DFT results

With PBEsol+DMFT, we obtain for V2CS (space group R-3m) a largest lasting moment of a d shell in the paramagnet of 0.207 μB and a largest instantaneous moment of a d shell of 1.798 μB.
With PBEsol+DMFT, we obtain for TiMnPtAl (space group F-43m, cubic) a largest lasting moment of a d shell in the paramagnet of 0.139 μB and a largest instantaneous moment of a d shell of 1.752 μB.
Calculations on a (110) slab of VRuIrGa (space group F-43m, cubic) (6.4 Å thick) with PBEsol+DMFT yield a largest lasting moment of a d shell in the paramagnet of 0.318 μB, a largest instantaneous moment of a d shell of 1.862 μB and a mass enhancement of the quasiparticles of 1.196.
Calculations on FeNiB (space group Pnma, orthorhombic) with PBEsol+DMFT yield a largest lasting moment of a d shell in the paramagnet of 1.480 μB and a largest instantaneous moment of a d shell of 2.171 μB.
Calculations on the point defect Vac_Cl× in dichlorobis(hydrazine)manganese(II) (MnN₄H₈Cl₂) (space group C2/m, monoclinic) (45-atom supercell) with PBEsol+DMFT yield a largest lasting moment of a d shell in the paramagnet of 4.864 μB and a largest instantaneous moment of a d shell of 4.877 μB.
With PBEsol+DMFT, we obtain for CsCl-type RhZn a largest lasting moment of a d shell in the paramagnet of 0.078 μB, a largest instantaneous moment of a d shell of 1.078 μB and a mass enhancement of the quasiparticles of 1.175.
With PBEsol+DMFT, we obtain for ZrVI₆ (space group P-31m, trigonal) (remark: not the ground state) a largest lasting moment of a d shell in the paramagnet of 3.002 μB and a largest instantaneous moment of a d shell of 3.146 μB.
Calculations on ordered Ba₀.₅Ca₀.₅RhGe (space group P4mm, tetragonal) with PBEsol+DMFT yield a largest lasting moment of a d shell in the paramagnet of 0.044 μB and a largest instantaneous moment of a d shell of 1.159 μB.
Calculations on a (010) slab of Fe₅Ir (space group Cmmm, orthorhombic) (13.0 Å thick) with PBEsol+DMFT yield a largest lasting moment of a d shell in the paramagnet of 2.794 μB and a largest instantaneous moment of a d shell of 2.944 μB.
With PBEsol+DMFT, we obtain for HfFeGe (space group P4/nmm) a largest lasting moment of a d shell in the paramagnet of 0.309 μB, a largest instantaneous moment of a d shell of 1.741 μB and a mass enhancement of the quasiparticles of 1.341.
With PBEsol+DMFT, we obtain for Cd₅RuTe₆ (space group P1, triclinic) (near configuration) a largest lasting moment of a d shell in the paramagnet of 0.090 μB and a largest instantaneous moment of a d shell of 1.349 μB.
With PBEsol+DMFT, we obtain for PdNi7 (space group P4/mmm) a largest lasting moment of a d shell in the paramagnet of 0.397 μB and a largest instantaneous moment of a d shell of 1.047 μB.
Calculations on a (100) slab of Mn₂Fe₃Ni₂ (space group C2/m, monoclinic) (9.9 Å thick) with PBEsol+DMFT (remark: not the ground state) yield a largest lasting moment of a d shell in the paramagnet of 2.343 μB and a largest instantaneous moment of a d shell of 2.831 μB.
With PBEsol+DMFT, we obtain for the point defect Ag_Pt in Fe₃Pt (space group R-3m, rhombohedral) (1 in every 8 substituted) a largest lasting moment of a d shell in the paramagnet of 2.445 μB and a largest instantaneous moment of a d shell of 2.708 μB.
Calculations on K₂AgNiBr₆ (space group R-3, rhombohedral) with PBEsol+DMFT yield a largest lasting moment of a d shell in the paramagnet of 1.064 μB, a largest instantaneous moment of a d shell of 1.554 μB and a mass enhancement of the quasiparticles of 3.823.
With PBEsol+DMFT, we obtain for the point defect S_O (site 3 of 4) in mullite-type Bi₂Fe₄O₉ (1 in every 18 substituted) (remark: not the ground state) a largest lasting moment of a d shell in the paramagnet of 4.726 μB and a largest instantaneous moment of a d shell of 4.751 μB.
Calculations on the point defect Ga_Rh in SrRhPF (space group P4/nmm, tetragonal) (1 in every 8 substituted) with PBEsol+DMFT yield a largest lasting moment of a d shell in the paramagnet of 0.073 μB and a largest instantaneous moment of a d shell of 1.161 μB.
Calculations on Sc₂V₂O₇ (space group C2/m, monoclinic) with PBEsol+DMFT yield a largest lasting moment of a d shell in the paramagnet of 0.819 μB, a largest instantaneous moment of a d shell of 1.608 μB and a mass enhancement of the quasiparticles of 2.593.
Calculations on the point defect Si_Co (12-fold site) in tetracobalt nitride (Co₄N) (space group Pm-3m, cubic) (1 in every 28 substituted) with PBEsol+DMFT yield a largest lasting moment of a d shell in the paramagnet of 1.760 μB and a largest instantaneous moment of a d shell of 1.928 μB.
With PBEsol+DMFT, we obtain for a (001) slab of CoTi₂S₄ (space group C2/m, monoclinic) (10.2 Å thick) a largest lasting moment of a d shell in the paramagnet of 0.751 μB, a largest instantaneous moment of a d shell of 1.549 μB and a mass enhancement of the quasiparticles of 2.030.
Calculations on Ni₆SnSe₂ (space group I4mm, tetragonal) with PBEsol+DMFT yield a largest lasting moment of a d shell in the paramagnet of 0.270 μB, a largest instantaneous moment of a d shell of 1.028 μB and a mass enhancement of the quasiparticles of 1.620.
Calculations on MnBe₅Te₆ (space group Cm, monoclinic) with PBEsol+DMFT yield a largest lasting moment of a d shell in the paramagnet of 4.798 μB and a largest instantaneous moment of a d shell of 4.820 μB.
With PBEsol+DMFT, we obtain for Hg substituting for In in NbMn4In (space group F-43m) (1 in 4) a largest lasting moment of a d shell in the paramagnet of 0.973 μB and a largest instantaneous moment of a d shell of 2.227 μB.
With PBEsol+DMFT, we obtain for the (100) surface of Sc2MnRh3 (space group Cmmm) (4.4 Å film) a largest lasting moment of a d shell in the paramagnet of 4.124 μB and a largest instantaneous moment of a d shell of 4.200 μB.
Calculations on the point defect In_V in TiAl3-type VPt₃ (1 in every 9 substituted) with PBEsol+DMFT yield a largest lasting moment of a d shell in the paramagnet of 0.660 μB and a largest instantaneous moment of a d shell of 1.980 μB.
With PBEsol+DMFT, we obtain for MoSi2-type Cr₂Al a largest lasting moment of a d shell in the paramagnet of 0.275 μB and a largest instantaneous moment of a d shell of 1.950 μB.
Calculations on the point defect Vac_Mo× in ZrMoO₄ (space group Cmmm, orthorhombic) (24-atom supercell) with PBEsol+DMFT yield a largest lasting moment of a d shell in the paramagnet of 1.756 μB and a largest instantaneous moment of a d shell of 2.143 μB.
Calculations on FeSc₂Si₂ (space group Immm, orthorhombic) with PBEsol+DMFT yield a largest lasting moment of a d shell in the paramagnet of 0.326 μB, a largest instantaneous moment of a d shell of 1.785 μB and a mass enhancement of the quasiparticles of 1.201.
Calculations on a (100) slab of copper(II) niobate (CuNb₂O₆) (space group P-1, triclinic) (7.3 Å thick) with PBEsol+DMFT (remark: not the ground state) yield a largest lasting moment of a d shell in the paramagnet of 0.841 μB and a largest instantaneous moment of a d shell of 0.938 μB.
Calculations on thiospinel nickel cobalt sulphide with PBEsol+DMFT yield a largest lasting moment of a d shell in the paramagnet of 0.125 μB and a largest instantaneous moment of a d shell of 1.347 μB.
Calculations on the point defect Na_Ge in MnCo₂Ge (space group Fm-3m, cubic) (dopant: Na, 25%) with PBEsol+DMFT yield a largest lasting moment of a d shell in the paramagnet of 3.414 μB and a largest instantaneous moment of a d shell of 3.591 μB.
Calculations on YNi₄Sb₂ (space group P4₂/mnm, tetragonal) with PBEsol+DMFT yield a largest lasting moment of a d shell in the paramagnet of 0.115 μB and a largest instantaneous moment of a d shell of 0.982 μB.